Calculated properties

We ran r2SCAN on the (001) Ti6O11 surface (space group #12) and found that its surface energy γ is 0.74 J/m^2. When the (001) surface of HfZr4N6 (space group Cmcm) is calculated with r2SCAN, the surface energy γ is 1.38 J/m^2. When the (001) Mg4Ag3Tl surface (space group #123) (another cut) is calculated with r2SCAN, the surface energy γ is 0.67 J/m^2. When the (10-10) Co3ZnB2 surface (space group #191) (no spin) is calculated with r2SCAN, the surface energy γ is 2.15 J/m^2. We ran r2SCAN on the (001) surface of KTl3Cr2V2F12 (space group P-4m2) and found that its surface energy γ is 0.36 J/m^2. We ran r2SCAN on the (02-21) Ca3V2O8 surface (space group #167) (remark: perhaps lowered by a distortion) and found that its surface energy γ is 1.01 J/m^2. When the (11-22) Ti3V2As3 surface (space group #193) is calculated with r2SCAN+rVV10, the surface energy γ is 1.68 J/m^2. We ran r2SCAN on the (10-14) MgSi2C2 surface (space group #166) and found that its surface energy γ is 1.81 J/m^2. When the (110) ZnIn2SiP4 surface (space group #82) is calculated with r2SCAN+rVV10 (remark: may be polar), the surface energy γ is 1.02 J/m^2. We ran r2SCAN on the (100) surface of Mn7O8 (space group Fm-3m) (remark: may be polar) and found that its surface energy γ is 0.77 J/m^2. We ran r2SCAN+rVV10 on the (101) surface of Li2AgAsS4 (space group I-4) (remark: may be polar) and found that its surface energy γ is 0.59 J/m^2. We ran r2SCAN on the (311) surface of TlTaO3 (space group Fd-3m) (remark: may be polar) and found that its surface energy γ is 1.06 J/m^2. When the (131) surface of V3Ni13Cu2 (space group Cmmm) is calculated with r2SCAN, the surface energy γ is 2.62 J/m^2. When the (11-1) YAl3N4 surface (space group #8) is calculated with r2SCAN+rVV10, the surface energy γ is 1.62 J/m^2. We ran r2SCAN on the (10-10) Cs13Pd5C12 surface (space group #148) (remark: may be polar) and found that its surface energy γ is 0.19 J/m^2. We ran r2SCAN on the (101) Cu15TaNb4S20 surface (space group #111) and found that its surface energy γ is 0.56 J/m^2.